DFT results

| formula | case | functional | remark | result |
|---|---|---|---|---|
| amorphous InGaZnO4 (a-InGaZnO4) | O atom (bonded to 2 Ga and 1 Zn; 3.10 Å from the defect) at interstitial H (charge -1; as a hydroxyl; nearest metals Ga at 2.5 Å, Ga at 2.7 Å, In at 2.8 Å, Ga at 3.2 Å and Zn at 3.2 Å) | r2SCAN | such values missed their lab check; a learned potential made the glass; it may ionize in a larger cell; metals trap two of the electrons, and in HSE06 such forms are almost never as stable as charge +1; includes a lasting rearrangement of the glass | C_Q(¹⁷O) 4.67 MHz; η (EFG) 0.28 |
| amorphous In-Zn oxide (In:Zn = 5:1) | O atom (bonded to 3 In and 1 Zn; 2.63 Å from the defect) at an O vacancy holding two H (charge 0; as two H on metals; the missing O was bonded to 4 In and 1 Zn; nearest metals Zn at 1.7 Å, In at 2.4 Å, In at 2.6 Å, In at 2.7 Å and In at 2.7 Å) | HSE06 on r2SCAN geometries | such values missed their lab check; a learned potential made the glass | C_Q(¹⁷O) -1.72 MHz |
| a-InGaZnO (In:Ga:Zn = 3:1:2) | O atom (bonded to 3 In and 1 Zn at 2.01 to 2.33 Å), quenched structure 1, no defects | HSE06 on r2SCAN geometries | such values missed their lab check; a learned potential made the glass | C_Q(¹⁷O) 4.09 MHz |
| amorphous Ga2O3 (a-Ga2O3) | O atom (bonded to 3 Ga at 1.85 to 2.01 Å) (the lower in coupling of 2 such), quenched structure 2, no defects | r2SCAN with semicore states | such values missed their lab check; a learned potential made the glass; the sign means little, as η is near 1 | C_Q(¹⁷O) 3.82 MHz |
| amorphous In-Zn mixed oxide with a molar In-to-Zn ratio of 1:3 | O atom (bonded to 4 Zn; 3.37 Å from the defect) at interstitial H (charge +1; as a hydroxyl; nearest metals Zn at 2.5 Å, Zn at 2.5 Å, Zn at 2.6 Å, Zn at 2.6 Å and Zn at 2.6 Å) | r2SCAN | such values missed their lab check; a learned potential made the glass; includes a lasting rearrangement of the glass | C_Q(¹⁷O) 4.41 MHz; η (EFG) 0.26 |
| amorphous In-Ga-Zn oxide (In:Ga:Zn = 2:1:1) | O atom (bonded to 2 In and 1 Ga; 2.66 Å from the defect) at an O vacancy (charge 0; the missing O was bonded to 2 In and 2 Zn; nearest metals Zn at 1.6 Å, Zn at 1.9 Å, In at 2.1 Å, In at 2.5 Å and Ga at 3.4 Å) | r2SCAN | such values missed their lab check; a learned potential made the glass | C_Q(¹⁷O) 5.82 MHz; η (EFG) 0.58 |
| amorphous In-Ga mixed oxide with a molar In-to-Ga ratio of 1:5 | O atom (bonded to 2 In and 1 Ga; 3.86 Å from the defect) at an O vacancy holding two H (charge +2; as one H on metal and a hydroxyl; the missing O was bonded to 1 In and 3 Ga; nearest metals Ga at 1.9 Å, Ga at 2.2 Å, Ga at 2.3 Å, In at 2.5 Å and Ga at 3.6 Å) | LAK on r2SCAN geometries | such values missed their lab check; a learned potential made the glass | C_Q(¹⁷O) 5.23 MHz |
| a-InGaZnO (In:Ga:Zn = 1:1:2) | O atom (of a hydroxyl; neighbours Zn at 1.97 Å (which has 6 O), Ga at 2.17 Å (5 O), In at 2.22 Å (5 O); H at 1.000 Å; 1.0 Å from the defect) at interstitial H (charge -1; as a hydroxyl; nearest metals Zn at 2.5 Å, Zn at 2.5 Å, Zn at 2.6 Å, Ga at 2.7 Å and In at 2.8 Å) | LAK on r2SCAN geometries | such values missed their lab check; a learned potential made the glass; metals trap two of the electrons, and in HSE06 such forms are almost never as stable as charge +1; includes a lasting rearrangement of the glass | C_Q(¹⁷O) -4.91 MHz; η (EFG) 0.47 |
| a-InGaZnO (In:Ga:Zn = 4:2:3) | O atom (bonded to 2 Ga and 1 Zn; 3.86 Å from the defect) at interstitial H (charge -1; as a hydroxyl; nearest metals Zn at 2.4 Å, Ga at 2.5 Å, Zn at 3.0 Å, In at 3.2 Å and Ga at 3.3 Å) | LAK on r2SCAN geometries | such values missed their lab check; a learned potential made the glass; it may ionize in a larger cell; metals trap two of the electrons, and in HSE06 such forms are almost never as stable as charge +1; includes a lasting rearrangement of the glass | C_Q(¹⁷O) 5.39 MHz |
| amorphous Ga-Zn oxide (Ga:Zn = 1:1) | O atom (bonded to 3 Ga and 1 Zn; to 2 Ga and 1 Zn without the defect; 3.69 Å from the defect) at an O vacancy (charge +2; the missing O was bonded to 2 Ga and 2 Zn; nearest metals Ga at 2.5 Å, Zn at 2.6 Å, Zn at 3.0 Å, Ga at 3.1 Å and Zn at 3.1 Å) | LAK on r2SCAN geometries | such values missed their lab check; a learned potential made the glass | C_Q(¹⁷O) -4.14 MHz |
| amorphous In-Ga-Zn oxide (In:Ga:Zn = 1:3:6) | O atom (bonded to 1 Ga and 3 Zn; 3.02 Å from the defect) at an O vacancy (charge 0; the missing O was bonded to 4 Zn; nearest metals Zn at 1.6 Å, Zn at 1.7 Å, Zn at 1.8 Å, Zn at 1.9 Å and Zn at 2.7 Å) | LAK on r2SCAN geometries | such values missed their lab check; a learned potential made the glass | C_Q(¹⁷O) 2.55 MHz |
| amorphous In-Ga-Zn oxide (In:Ga:Zn = 10:1:1) | O atom (bonded to 2 In and 1 Ga; 3.13 Å from the defect) at an O vacancy holding two H (charge +2; as one H on metal and a hydroxyl; the missing O was bonded to 3 In; nearest metals In at 1.8 Å, In at 2.3 Å, In at 2.3 Å, In at 3.2 Å and In at 3.6 Å) | LAK on r2SCAN geometries | such values missed their lab check; a learned potential made the glass | C_Q(¹⁷O) 4.14 MHz |